DFT results

RPBE run on AsIn (F-43m), hydrostatic tensile loading (remark: not checked against measurements) finished: ideal hydrostatic tensile strength (first maximum of the true stress) = 6.39 GPa, average linear strain (engineering) at peak stress = 14 %
RPBE run on AlTi (P4/mmm), CuAu-type (L1₀) structure in equal triaxial tension (negative pressure) (remark: not checked against measurements) finished: ideal hydrostatic tensile strength (first maximum of the true stress) = 19.0 GPa, average linear strain (engineering) at peak stress = 16 %